At the HSE06 ΔSCF on r²SCAN geometries level, Be on Si's site next to vanadium (V, which isn't a vacancy) on Si's site in 4H-SiC [P63mc] (4H polytype, charge -1, on the Si site with 4 C at 1.88 to 1.89 Å and the Si site with 4 C at 1.89 to 1.90 Å, atom: V with 4 C at 1.83 to 1.99 Å, part of the defect) (remark: such values missed their lab check, which had only other elements) shows a core-level shift of the V 2p binding energy, referenced to vanadium (V) substituting for Si in charge state +1 of -1.06 eV.